ScSb$_{5}$Se$_{6}$Te$_{3}$ (Cm)
functional: HISS
effective mass of electrons: 0.33 m₀

Sr$_{2}$Mg$_{3}$CdSb$_{2}$Bi$_{2}$ (Cm)
functional: AM05
effective mass of electrons: 0.07 m₀

Sr$_{2}$Te$_{5}$Se (Cmm2)
functional: r²SCAN+rVV10
remark: doubtful
effective mass of electrons: 0.28 m₀

Ba2CaPbTi4O12 (Fmm2)
functional: r²SCAN+rVV10
effective mass of electrons: 0.77 m₀